## Fe3Ir (space group P63/mmc), +3% biaxial strain in the (0001) plane
revTPSS results
electronic density of states near the Fermi level (within about 0.2 eV): 1.330 states/eV per atom

## Ti3Mo5 intermetallic (space group P4/mmm)
vdW-DF-cx results
electronic density of states near the Fermi level (within about 0.2 eV): 1.086 states/eV per atom